crystal, symmetry, system, method, remark, result
AuNa2, "I4/mcm, #140", "W-on-Na substitution (W_Na), 1/16 substitution", GGA-PBE, -, density of electronic states g(E) within roughly 0.4 eV on either side of the Fermi level 0.378 states/eV per atom
Rh3Pb2Se2, R-3m, "As substituting for Pb (6-fold site), 1 in 8", GGA-PBEsol, -, density of electronic states g(E) within roughly 0.4 eV on either side of the Fermi level 0.511 states/eV per atom
Nb2TaHf3C6, "P-3m1, #164", "neutral Hf vacancy defect (Vac_Hf) (site 1 of 2), supercell of 36 atoms", GGA-PBE, -, density of electronic states g(E) within roughly 0.4 eV on either side of the Fermi level 0.255 states/eV per atom
LuNi4Sn, F-43m, -, GGA-PBE, -, density of electronic states g(E) within roughly 0.4 eV on either side of the Fermi level 0.921 states/eV per atom
Pd2LaSb2, "P4/nmm, #129", "Li-on-Pd substitution (Li_Pd) (4-fold site), 25% Li doping", GGA-PBEsol, "doubtful: the average over energy may be far from the value at the Fermi level itself, and can even change the other way", density of electronic states g(E) within roughly 0.4 eV on either side of the Fermi level 0.368 states/eV per atom
Sn3PdAu2, "P-3m1, #164", "Zn-on-Pd substitution (Zn_Pd), 16.7% Zn doping", GGA-PBEsol, -, density of electronic states g(E) within roughly 0.4 eV on either side of the Fermi level 0.377 states/eV per atom
TaNbGa6, C2/m, "neutral H interstitial, 24-atom cell", AM05, -, density of electronic states g(E) within roughly 0.4 eV on either side of the Fermi level 0.282 states/eV per atom
full-Heusler AlMn2V, -, "Ga-on-Al substitution (Ga_Al), 1/8 substitution", GGA-PBEsol, doubtful, density of electronic states g(E) within roughly 0.4 eV on either side of the Fermi level 0.694 states/eV per atom; spin polarization P close to the Fermi level -75.27 %; M_tot per cell 15.82 μB; maximum spin magnetic moment on a single atom 1.340 μB